Calculated properties

## InSbS3 [Cmc21]
DFT (LDA) results
formation energy: -0.61 eV/atom

## AlAgSeTe [Cc]
DFT-PBEsol results
formation energy: -0.42 eV/atom

## Zn6MgSe5Te2 [R3m]
DFT-PBEsol results
formation energy: -0.62 eV/atom

## Cr-W-Ni compound CrW2Ni9 [P-3m1]
DFT-r2SCAN results
formation energy: 0.06 eV/atom

## lead magnesium sulfide (Pb2MgS3) [P-3m1]
DFT (LDA) results
formation energy: -0.89 eV/atom

## Hg4MgZnSe4Te2 [C222]
DFT-PBEsol results
formation energy: -0.41 eV/atom

## LiRbI2O6 [Pm]
DFT-PBEsol results
formation energy: -1.01 eV/atom

## CsHF2 [R-3m]
DFT-r2SCAN results
formation energy: -2.39 eV/atom
experiment: CsHF2 (I4/mcm): formation enthalpy -904.2 kJ/mol (298 K)

## Ti4NbMo3N4 [I4mm]
DFT-PBEsol results
formation energy: -1.17 eV/atom

## magnesium ruthenium phosphide (Mg2Ru2P) [P4/mbm]
TM results
formation energy: -0.36 eV/atom

## scandium hafnium tin carbide (Sc3HfSn2C2) [P3m1]
SevenNet-l3i5 (machine-learned potential) results
formation energy: -0.72 eV/atom

## manganese indium germanide (Mn2InGe) [I4mm]
r2SCAN+rVV10 results
formation energy: -0.02 eV/atom

## Hf-Ir-Rh compound Hf2IrRh [Fm-3m]
DFT-HSE06 results
remark: doubtful: it includes the strain energy of another functional's geometry
formation energy: -1.01 eV/atom

## Si4S7O [P1]
MS1 results
remark: doubtful: it includes the strain energy of another functional's geometry
formation energy: -0.85 eV/atom

## BaPdNiAl [R3m]
MACE-MPA-0 (machine-learned potential) results
formation energy: -0.50 eV/atom

## Cd5S4Se [Cm]
SevenNet-0 (machine-learned potential) results
formation energy: -0.64 eV/atom